DFT results

Calculations on the Cr_W defect (site 1 of 2) in TaW2ReSe8 in Pmm2 (1 in every 4 substituted) with DFT (PBE) yield an electronic density of states near the Fermi level (within about 0.4 eV) of 0.362 states/eV per atom, a spin polarisation in the vicinity of the Fermi level of -9.81 %, a net magnetic moment of the simulation cell (spin only) of 1.238 μ_B and a maximum spin magnetic moment on a single atom of 1.132 μ_B.

Calculations on α-thorium with DFT (PBEsol) yield an electronic density of states near the Fermi level (within about 0.4 eV) of 1.360 states/eV per atom.

With DFT (PBE), we obtain for cadmium incorporated on the indium sublattice in rock-salt indium monoselenide (1 out of 16) an electronic density of states near the Fermi level (within about 0.4 eV) of 0.423 states/eV per atom.

Calculations on hexagonal LaRu$_{3}$B$_{2}$ in P6/mmm, no. 191 with DFT (PBEsol) yield an electronic density of states near the Fermi level (within about 0.4 eV) of 0.731 states/eV per atom.